Ti2PtAl3 in R-3m, #166 by r2SCAN (remark: doubtful: a missing or small moment may come from starting with too little spin, or none) → DOS within ~0.2 eV of E_F 0.859 states/eV per atom